1. HfCl4 (P2/c): RPBE//rev-vdW-DF2 (remark: not checked against measurements; has imaginary modes) Gibbs energy of formation, harmonic approximation, 200 °C, Cl2 pressure 1 bar, from solid Hf -1.457 eV/atom, Gibbs energy of formation, harmonic approximation, 300 °C, Cl2 pressure 1 bar, from solid Hf -1.397 eV/atom, Gibbs energy of formation, harmonic approximation, 400 °C, Cl2 pressure 1 bar, from solid Hf -1.338 eV/atom
2. CdI2-type VI2 (P-3m1): optB88-vdW//rev-vdW-DF2 (remark: not checked against measurements; open d shells are described poorly without a U) Gibbs energy of formation, harmonic approximation, 200 °C, I2 pressure 1 bar, from solid V -0.545 eV/atom, Gibbs energy of formation, harmonic approximation, 300 °C, I2 pressure 1 bar, from solid V -0.490 eV/atom, Gibbs energy of formation, harmonic approximation, 400 °C, I2 pressure 1 bar, from solid V -0.436 eV/atom
3. WCl4 (C2/m): optB88-vdW//rev-vdW-DF2 (remark: not checked against measurements; has imaginary modes) Gibbs energy of formation, harmonic approximation, 200 °C, Cl2 pressure 1 bar, from solid W -0.769 eV/atom, Gibbs energy of formation, harmonic approximation, 300 °C, Cl2 pressure 1 bar, from solid W -0.705 eV/atom, Gibbs energy of formation, harmonic approximation, 400 °C, Cl2 pressure 1 bar, from solid W -0.642 eV/atom
4. RhO2 (P42/mnm): RPBE//rev-vdW-DF2 (remark: not checked against measurements; open d shells are described poorly without a U) Gibbs energy of formation, harmonic approximation, 200 °C, O2 pressure 1 bar, from solid Rh -0.282 eV/atom, Gibbs energy of formation, harmonic approximation, 300 °C, O2 pressure 1 bar, from solid Rh -0.217 eV/atom, Gibbs energy of formation, harmonic approximation, 400 °C, O2 pressure 1 bar, from solid Rh -0.153 eV/atom